Simulation summary

## amorphous C–H (70 at.% C and 30 at.% H, 1.951 g/cm3)
r2SCAN+rVV10 results
remark: a learned potential made the glass
elastic modulus (E): 159 GPa
mean coordination number ⟨r⟩: 3.25
bond length averaged over all bonds: 1.449 Å
E_form: 0.262 eV atom⁻¹
pressure: 4.8 GPa

## amorphous Ge44Sb20S36
r2SCAN with HSE06's shift results
remark: a learned potential made the glass; this method failed a lab check: Tauc gap, between like materials
theoretical Tauc gap: 0.464 eV

## amorphous Ge25Sb20Te55
DFT (r2SCAN) results
remark: a learned potential made the glass
static relative permittivity ε_r: 40.7

## amorphous TiO2-Ta2O5-GeO2-Nb2O5 (23.7 mol% GeO2, 13.6 mol% Ta2O5 and 4.7 mol% Nb2O5, balance TiO2)
r2SCAN+rVV10 results
remark: a learned potential made the glass
density (d): 4.898 g/cm³
elastic modulus (E): 91.6 GPa
mean coordination of the cations: 5.18
bond length averaged over all bonds: 1.898 Å
E_form: -2.88 eV atom⁻¹

## amorphous Ge32Se60Te8
r2SCAN+rVV10 results
remark: a learned potential made the glass
density (d): 4.276 g/cm³
elastic modulus (E): 15.6 GPa
mean coordination number ⟨r⟩: 2.65
bond length averaged over all bonds: 2.409 Å
E_form: -0.172 eV atom⁻¹

## amorphous Mo76B24
DFT (r2SCAN) results
remark: a learned potential made the glass
density (d): 9.189 g/cm³
mean coordination number ⟨r⟩: 12.1
bond length averaged over all bonds: 2.706 Å
E_form: 0.0607 eV atom⁻¹

## amorphous As34Ge35Se31
r2SCAN+rVV10 results
remark: a learned potential made the glass
density (d): 4.752 g/cm³
elastic modulus (E): 33.3 GPa
mean coordination number ⟨r⟩: 3.03
bond length averaged over all bonds: 2.459 Å
E_form: -0.0259 eV atom⁻¹

## amorphous Ge0.44Ti0.37Si0.19O2
r2SCAN with HSE06's shift results
remark: a learned potential made the glass
theoretical Tauc gap: 4.80 eV
refractive index at a wavelength of 633 nm: 1.781